Calculated properties

compound, symmetry, functional, result
RbIn3Br4, Cmmm, r2SCAN+rVV10, effective electron mass in the a direction 0.25 m₀; electron effective mass m_e* along the c direction 0.27 m₀; effective electron mass in the b direction 1.0 m₀
C3H7NS, P212121, r2SCAN+rVV10, effective electron mass in the a direction 0.98 m₀; effective electron mass in the b direction 3.9 m₀; electron effective mass m_e* along the c direction 9.4 m₀
SrSb2F12, C2, r2SCAN+rVV10, electron effective mass along a direction 3° from the reciprocal axis c* 0.79 m₀; conduction-band effective mass normal to that direction 0.86 m₀
C20H40CuN6O8, P-1, r2SCAN+rVV10, electron effective mass at 9° from the b axis 11 m₀; effective electron mass at 9° to the a* axis 34 m₀
Sr2Zn2O2TeSe, P3m1, r²SCAN, effective mass of conduction electrons within the a–b plane 0.18 m₀; electron effective mass m_e* along the c direction 0.60 m₀
Rb2SrAs2O6, C2/m, r²SCAN, effective mass m_n* for electrons 19° away from [101] 2.0 m₀; conduction-band effective mass normal to that direction 0.78 m₀
C16H12CdN2O8, P2/c, r2SCAN+rVV10, electron effective mass m_e* along the c direction 3.0 m₀; effective electron mass in the b direction 12 m₀; m_e* (⊥ bc) 46 m₀
RbTl2HoCl6, R3, r2SCAN+rVV10, effective mass of conduction electrons within the a–b plane 1.5 m₀; electron effective mass m_e* along the c direction 0.75 m₀
Rb3Tl3CaCl8, R-3m, r2SCAN+rVV10, effective mass of conduction electrons within the a–b plane 0.64 m₀; electron effective mass m_e* along the c direction 1.1 m₀
Nd3Tb(PO4)4, Cm, r²SCAN, effective electron mass in the b direction 2.2 m₀; effective electron mass at 15° to the a* axis 3.0 m₀; electron effective mass along a direction 15° from [001] 3.5 m₀
Fr4AmO4, C2/m, r2SCAN+rVV10, effective electron mass in the b direction 1.6 m₀; effective mass of electrons at an angle of 8° to the crystallographic a axis 14 m₀
Ta8O13(SO4)8, R-3, r²SCAN, effective mass of conduction electrons within the a–b plane 11 m₀; electron effective mass m_e* along the c direction 5.0 m₀
PtSnO4, Cmmm, r²SCAN, effective electron mass in the a direction 0.19 m₀; effective electron mass in the b direction 0.40 m₀; electron effective mass m_e* along the c direction 0.41 m₀
Cs2LiAgSe2, Ibam, r2SCAN+rVV10, electron effective mass m_e* along the c direction 0.26 m₀; effective electron mass in the a direction 0.27 m₀; effective electron mass in the b direction 0.32 m₀
Ca2BiMnO6, Cmc21, r2SCAN+U, effective electron mass in the a direction 9.1 m₀; electron effective mass m_e* along the c direction 11 m₀; effective electron mass in the b direction 28 m₀
RbBiF6, R-3, r²SCAN, effective mass of conduction electrons within the a–b plane 1.3 m₀; electron effective mass m_e* along the c direction 1.3 m₀
Li2NiP2S6, P312, r²SCAN, effective mass of conduction electrons within the a–b plane 12 m₀
Y2BiGaS6, P21/m, r2SCAN+rVV10, effective electron mass in the b direction 0.28 m₀; electron effective mass along a direction 9° from [001] 2.1 m₀; effective electron mass at 9° to the a* axis 8.5 m₀
ordered CuI0.5Cl1.5, Pm, r2SCAN+rVV10, effective electron mass in the a direction 4.7 m₀; effective electron mass in the b direction 10 m₀
C17H13BrN4O2, P-1, r2SCAN+rVV10, electron effective mass along a direction 19° from [001] 2.4 m₀; effective mass m_n* for electrons 18° away from [1−10] 7.2 m₀; effective electron mass at 16° to the a* axis 14 m₀
Ca4Mg3H14, P-62m, r²SCAN, effective mass of conduction electrons within the a–b plane 1.4 m₀; electron effective mass m_e* along the c direction 0.72 m₀
C2H9NO6P2, P-1, r2SCAN+rVV10, effective mass m_n* for electrons 27° away from [1−1−1] 0.64 m₀; effective mass of electrons at an angle of 22° to the crystallographic a axis 0.80 m₀; effective mass m_n* for electrons 10° away from [1−11] 0.92 m₀
Ba6BiP3, P21/m, r2SCAN+rVV10, effective electron mass in the b direction 0.42 m₀; effective mass m_n* for electrons 6° away from [101] 0.84 m₀; effective mass m_n* for electrons 4° away from [10−1] 1.4 m₀
Ba5PtAs2O, Cmc21, r2SCAN+rVV10, effective electron mass in the a direction 0.75 m₀; electron effective mass m_e* along the c direction 0.79 m₀; effective electron mass in the b direction 4.1 m₀